Simulation summary

crystal & system & theory & remark & segregation energy from layer 6 to a fourfold site in layer 2, negative if favored [eV] & ΔE_seg(6→2, 3-fold site), negative = favourable [eV] & segregation energy from layer 6 to layer 4, negative if favorable [eV] \\
\hline
clean GaAs(001)-β2(2×4) & neutral Mg atom on Ga's site, 2.55 nm² cell & HSE06-D3(BJ)//r²SCAN+rVV10 & r2SCAN+rVV10 missed its lab check; a carrier lies partly on the slab's underside; its electronic state is in doubt; may include the trapping of the dopant's carrier & 0.02 & -0.47 & -0.50 \\